[DFT-HSE06] Nb8Re [I4/mmm]: density of states within about 0.2 eV of the Fermi energy = 0.958 states/eV per atom
[DFT-HSE06] Pb2SnSTe2 [#139], at 4.5 GPa: relative volume variation = -8.031 %